First-principles data

cubic TiPtSi (F-43m) / GGA-PBEsol / density ρ 9.03 g cm⁻³ / energy above the convex hull of competing phases 94 meV atom⁻¹
rhombohedral BiSc(BO3)2 (R-3) / r²SCAN / density ρ 5.41 g cm⁻³ / energy above the convex hull of competing phases -4 meV atom⁻¹ / atomization energy per atom 6.18 eV/atom